1. orthorhombic La4Mg2PdSi3 (#71): r²SCAN formation enthalpy -0.69 eV/atom
2. cubic RbPN2 (#227): r²SCAN formation enthalpy -0.59 eV/atom
3. rhombohedral RbLi2BO3 (#155): r²SCAN formation enthalpy -2.24 eV/atom
4. monoclinic AgAuF8 (#12): GGA-PBE formation enthalpy -0.89 eV/atom
5. orthorhombic BiSbS2F2 (#36): r²SCAN formation enthalpy -1.29 eV/atom
6. (SOCl2)(PO2Cl3) (P1): r²SCAN+rVV10 formation enthalpy -0.92 eV/atom
7. monoclinic Mn(SO4)(OH) (#15): GGA-PBE formation enthalpy -1.36 eV/atom
8. CsTa(BO3)2 (I41/amd): r²SCAN formation enthalpy -2.71 eV/atom
9. orthorhombic K2NiBi2 (#63): GGA-PBE formation enthalpy -0.23 eV/atom
10. orthorhombic Mn4CoCuGa2 (#31): r²SCAN formation enthalpy -0.17 eV/atom
11. tetragonal NaAlS2 (#119): r²SCANh formation enthalpy -1.37 eV/atom
12. tetragonal CeIrAl4Si2 (#123): GGA-PBE formation enthalpy -0.63 eV/atom
13. Na5Ti3O8 (R-3m): r²SCAN+rVV10 formation enthalpy -2.68 eV/atom
14. TaMnFe4 (F-43m): r²SCAN formation enthalpy -0.11 eV/atom
15. tetragonal CaMn2C2 (#139): r²SCAN formation enthalpy -0.09 eV/atom
16. SrFeOSe (P63mc): r²SCAN+rVV10 formation enthalpy -1.82 eV/atom